DFT results

When SrMg5SbAs3 [P3m1, No. 156] is calculated with DFT-HSE06, the computed bandgap is 1.24 eV. When NaAg2Cl3 [I4/mmm] is calculated with DFT-r2SCAN, the computed bandgap is 1.95 eV. We ran DFT-HSE06 on LiAgAs2Te4 [Cm, No. 8] and found that its computed bandgap is 0.08 eV. We ran DFT-HSE06 on Pb2TeI2 [R-3m, No. 166] and found that its computed bandgap is 1.99 eV. We ran DFT-HSE06 on Cs2HgNiCl6 [I4/mmm, No. 139] and found that its computed bandgap is 2.55 eV. We ran DFT-r2SCAN on LaAcF6 [P-6m2, No. 187] and found that its computed bandgap is 6.44 eV. We ran DFT-HSE06 on ScAlN2 [Pmc21, No. 26] and found that its computed bandgap is 4.24 eV. We ran DFT-r2SCAN on NaInSn6 [Fm-3m] and found that its computed bandgap is 0.00 eV. When WMnSb [F-43m] is calculated with DFT-HSE06, the computed bandgap is 0.26 eV. When LiScAu2Sb2 [P-4m2, No. 115] is calculated with r2SCAN+rVV10, the computed bandgap is 0.00 eV. When CsCuI2 [I-4m2, No. 119] (spin-unpolarized) is calculated with r2SCAN+rVV10, the computed bandgap is 2.38 eV. When K4O(O2) [C2/m, No. 12] is calculated with r2SCAN+rVV10, the computed bandgap is 2.47 eV.